Simulation summary

## underdense amorphous InGaZnO₄ of density 5.24 g/cm³, H atom (neighbours Zn at 1.76 Å (which has 4 O); nearest O at 2.39 and 2.56 Å) with the most spin in its sphere at interstitial H (charge 0; as H on metal; nearest metals Zn at 1.8 Å, Ga at 3.1 Å, Zn at 3.2 Å, In at 3.2 Å and In at 3.3 Å)
HSE06 on r2SCAN geometries results
remark: a learned potential made the glass; this form is never the stable one in HSE06
s contribution to the local spin moment in the PAW sphere: 0.294 electrons